Simulation summary

Au6Pd5Cr [Immm] | PET-OMat-S (machine-learned potential) (remark: not the ground state) | ΔH_f -0.09 eV/atom
InIr2Zr [I4/mmm] | r2SCAN | ΔH_f -0.73 eV/atom
InCuAgY [F-43m] | WC (remark: doubtful: it includes the strain energy of another functional's geometry) | ΔH_f -0.35 eV/atom
Pb6S5Te [P2/m] | MACE-MPA-0 (machine-learned potential) | ΔH_f -0.50 eV/atom